DFT results

The (100) surface of TaP (space group I41md) (NbAs-type structure, 16.6 Å slab, relaxed in the 1×1 cell, a cut that shares one atomic plane's atoms between the two sides, with Ta and P outermost on both sides, on one of the slab's two faces, for the P atom 1.52 Å below the outermost atom) was studied in r2SCAN meta-GGA (remark: r2SCAN probably overstates the clean faces' magnetism; the clean faces are a reconstruction, which may need heat to form), where its vertical shift from the bulk lattice site (positive towards the vacuum) equals 0.06 Å, its lateral atomic relaxation from the bulk-truncated position equals 0.17 Å, its net Bader charge equals -1.05 e and its shortest P-Ta interatomic distance equals 2.472 Å.
Within r2SCAN meta-GGA, bismuth at the coincidence-lattice interface between Mo(110) and bcc Ta(110) (one solute atom per 0.63 nm², with Ta strained 1.1% and 1.1% to fit a 9:8 surface-cell match at 19.5° rotation) (remark: this method missed its lab check; an idealized interface, with no sites tried inside the Ta; an atom of the conductor has entered the other material) is found to have a Rice-Wang ΔW_sep per solute, solute retained on the cleaved Ta surface (< 0 embrittling) of -4.88 eV and a ΔW_sep (solute on the Ta fracture surface) of -1.24 J m⁻².